First-principles data

the elementary step CH* -> C* + H* on the Ni(111) surface was studied in harmonic transition-state theory on optB88-vdW//rev-vdW-DF2 (remark: the same calculation in rev-vdW-DF2 missed its lab check on barriers), where its log10(k_f/s⁻¹) at 200 °C equals 0.1, its log10(k_f/s⁻¹) at 300 °C equals 2.5, its log10(k_f/s⁻¹) at 400 °C equals 4.1 and its common logarithm of the rate constant of the back reaction in s⁻¹ per site, at 300 °C and unit coverages equals 6.1.

SiH2Cl2(ads) → SiH2Cl(ads) + Cl(ads) on CoSi2(111) (Si termination, Si precoverage 16.1 nm⁻²) (surface cell area 1.12 nm²) was studied in harmonic transition-state theory on optB88-vdW//rev-vdW-DF2 (remark: the same calculation in rev-vdW-DF2 missed its lab check on clean surfaces' barriers), where its log10(k_f/s⁻¹) at 200 °C equals 4.7, its log10(k_f/s⁻¹) at 300 °C equals 6.0, its log10(k_f/s⁻¹) at 400 °C equals 6.9, its common logarithm of the rate constant of the back reaction in s⁻¹ per site, at 300 °C and unit coverages equals -1.2 and its base-10 logarithm of the reactive sticking coefficient at 300 °C equals -6.4.

the dissociation of adsorbed SiFN(CH3)2 into adsorbed SiN(CH3)2 and F on the Ni/Si-terminated NiSi(111) surface was studied in harmonic transition-state theory on RPBE//rev-vdW-DF2 (remark: the surface itself rearranges), where its log10(k_f/s⁻¹) at 200 °C equals 6.0, its log10(k_f/s⁻¹) at 300 °C equals 7.3 and its log10(k_f/s⁻¹) at 400 °C equals 8.3.

Within harmonic transition-state theory on optB88-vdW//rev-vdW-DF2, the reaction CF3C(O)CC(O)CF(O)O* → CF3C(O)CCO* + OCFO* on Cu(111) (remark: the same calculation in rev-vdW-DF2 missed its lab check on barriers) is found to have a log10(k_f/s⁻¹) at 200 °C of 8.6, a log10(k_f/s⁻¹) at 300 °C of 9.5, a log10(k_f/s⁻¹) at 400 °C of 10.1 and a common logarithm of the rate constant of the back reaction in s⁻¹ per site, at 300 °C and unit coverages of -4.5.

the dissociation of Ti(N(CH3)2)* into Ti* and N(CH3)2* on Al-terminated Al3Ti(110) was studied in harmonic transition-state theory on optB88-vdW//rev-vdW-DF2 (remark: the same calculation in rev-vdW-DF2 missed its lab check on barriers; the program warned about an electronic state), where its log10(k_f/s⁻¹) at 200 °C equals 3.6, its log10(k_f/s⁻¹) at 300 °C equals 5.2, its log10(k_f/s⁻¹) at 400 °C equals 6.3 and its common logarithm of the rate constant of the back reaction in s⁻¹ per site, at 300 °C and unit coverages equals 9.1.

Within harmonic transition-state theory on rev-vdW-DF2, CH2N* → HCN* + H* on Ru/Si-terminated RuSi(110) with the CsCl structure (remark: this method missed its lab check on barriers) is found to have a log10(k_f/s⁻¹) at 200 °C of -1.0, a log10(k_f/s⁻¹) at 300 °C of 1.5, a log10(k_f/s⁻¹) at 400 °C of 3.3 and a common logarithm of the rate constant of the back reaction in s⁻¹ per site, at 300 °C and unit coverages of 7.8.

Within harmonic transition-state theory on rev-vdW-DF2, dissociation of adsorbed CHNH into HCN* and H* on Al-terminated RuAl(100) (remark: this method missed its lab check on barriers; a much lower path may exist) is found to have a log10(k_f/s⁻¹) at 200 °C of -3.7, a log10(k_f/s⁻¹) at 300 °C of -0.7, a log10(k_f/s⁻¹) at 400 °C of 1.4 and a common logarithm of the rate constant of the back reaction in s⁻¹ per site, at 300 °C and unit coverages of 1.5.

the elementary step AlCl2I* → AlCl2* + I* on the Al-terminated (110) surface of γ-TiAl was studied in harmonic transition-state theory on rev-vdW-DF2 (remark: this method missed its lab check on barriers; the saddle is mainly another motion than the bond's breaking), where its log10(k_f/s⁻¹) at 200 °C equals 11.5, its log10(k_f/s⁻¹) at 300 °C equals 11.7, its log10(k_f/s⁻¹) at 400 °C equals 11.8, its common logarithm of the rate constant of the back reaction in s⁻¹ per site, at 300 °C and unit coverages equals 11.3 and its base-10 logarithm of the reactive sticking coefficient at 300 °C equals 0.0.

Within harmonic transition-state theory on optB88-vdW//rev-vdW-DF2, the dissociation of adsorbed CH3NH into adsorbed CH3 and NH on the Si-terminated (112) surface of tetragonal MoSi2 (remark: the same calculation in rev-vdW-DF2 missed its lab check on barriers) is found to have a log10(k_f/s⁻¹) at 200 °C of -9.4, a log10(k_f/s⁻¹) at 300 °C of -5.4, a log10(k_f/s⁻¹) at 400 °C of -2.7 and a common logarithm of the rate constant of the back reaction in s⁻¹ per site, at 300 °C and unit coverages of -12.5.

the reaction Ru(cymene)(chd)* + O* → Ru(cyclo[CH2CHCHCHCHCH])(cymene)* + OH* on Ru(10-15) (chd: 1,3-cyclohexadiene, cymene: p-cymene) was studied in harmonic transition-state theory on rev-vdW-DF2 (remark: this method missed its lab check on barriers; the barrier may be far too high, as the path may not begin at the reactant's lowest pose), where its log10 of the site-normalized forward rate constant in s⁻¹ at unit coverages, 200 °C equals 0.1, its log10 of the site-normalized forward rate constant in s⁻¹ at unit coverages, 300 °C equals 2.3, its log10 of the site-normalized forward rate constant in s⁻¹ at unit coverages, 400 °C equals 3.9 and its common logarithm of the rate constant of the back reaction in s⁻¹ per site, at 300 °C and unit coverages equals 0.5.

Within harmonic transition-state theory on r²SCAN+rVV10//rev-vdW-DF2, the reaction MoCp(CO)2(NO)* → MoCp(CO)2* + NO* on Mo(110) precovered with 1.1 (Cp) per nm² (1.75 nm² cell) (remark: the same calculation in rev-vdW-DF2 missed its lab check on clean surfaces' barriers; it may split as it lands; only an estimate, as no saddle converged; may be too fast, as any rise to the separated fragments isn't counted) is found to have a log10(k_f/s⁻¹) at 200 °C of 7.6, a log10(k_f/s⁻¹) at 300 °C of 8.6 and a log10(k_f/s⁻¹) at 400 °C of 9.3.

the reaction of adsorbed RhF with adsorbed H to give adsorbed Rh and adsorbed HF on the (111) surface of rhodium was studied in harmonic transition-state theory on rev-vdW-DF2 (remark: this method missed its lab check on barriers; the saddle is only one stage's, and another may be higher; DFT didn't follow the whole path), where its log10 of the site-normalized forward rate constant in s⁻¹ at unit coverages, 200 °C equals 2.5, its log10 of the site-normalized forward rate constant in s⁻¹ at unit coverages, 300 °C equals 4.3, its log10 of the site-normalized forward rate constant in s⁻¹ at unit coverages, 400 °C equals 5.6 and its common logarithm of the rate constant of the back reaction in s⁻¹ per site, at 300 °C and unit coverages equals 10.7.

the reaction Ta(N(CH3)2)2(NH)* + H* → Ta(N(CH3)2)(NH)* + HN(CH3)2* on N-terminated ε-TaN(10-11) was studied in harmonic transition-state theory on optB88-vdW//rev-vdW-DF2 (remark: the same calculation in rev-vdW-DF2 missed its lab check on barriers; the saddle is only one stage's, and another may be higher; DFT didn't follow the whole path), where its log10 of the site-normalized forward rate constant in s⁻¹ at unit coverages, 200 °C equals -13.5, its log10 of the site-normalized forward rate constant in s⁻¹ at unit coverages, 300 °C equals -8.7, its log10 of the site-normalized forward rate constant in s⁻¹ at unit coverages, 400 °C equals -5.3 and its common logarithm of the rate constant of the back reaction in s⁻¹ per site, at 300 °C and unit coverages equals 3.3.

detachment of PF3 from surface-bound Ir(PF3), with both PF3 and Ir staying adsorbed, on Ir(111) was studied in harmonic transition-state theory on optB88-vdW//rev-vdW-DF2 (remark: the same calculation in rev-vdW-DF2 missed its lab check on barriers), where its log10(k_f/s⁻¹) at 200 °C equals 6.3, its log10(k_f/s⁻¹) at 300 °C equals 7.3, its log10(k_f/s⁻¹) at 400 °C equals 8.1 and its common logarithm of the rate constant of the back reaction in s⁻¹ per site, at 300 °C and unit coverages equals 7.4.

H loss from adsorbed Mo(NH2)F4 to give Mo(NH)F4* and H* on β-Mo2N(001) with Mo/N termination was studied in harmonic transition-state theory on optB88-vdW//rev-vdW-DF2 (remark: the same calculation in rev-vdW-DF2 missed its lab check on barriers), where its log10(k_f/s⁻¹) at 200 °C equals 1.1, its log10(k_f/s⁻¹) at 300 °C equals 3.2, its log10(k_f/s⁻¹) at 400 °C equals 4.7 and its common logarithm of the rate constant of the back reaction in s⁻¹ per site, at 300 °C and unit coverages equals 1.7.

the reaction TiCpCl3* + SiH3* → TiCpCl2* + SiH3Cl* on Si-terminated TiSi(210) (axes b < c < a) was studied in harmonic transition-state theory on optB88-vdW//rev-vdW-DF2 (remark: the same calculation in rev-vdW-DF2 missed its lab check on barriers), where its log10 of the site-normalized forward rate constant in s⁻¹ at unit coverages, 200 °C equals 9.6, its log10 of the site-normalized forward rate constant in s⁻¹ at unit coverages, 300 °C equals 10.1, its log10 of the site-normalized forward rate constant in s⁻¹ at unit coverages, 400 °C equals 10.4 and its common logarithm of the rate constant of the back reaction in s⁻¹ per site, at 300 °C and unit coverages equals 8.7.